{"compound": "Al₂YLaO₆", "space_group": "R32", "system": "under biaxial strain of -1.6% in the (0001) plane", "method": "DFT-PBE", "perpendicular strain ε_⊥ along the (0001) normal [%]": 0.791}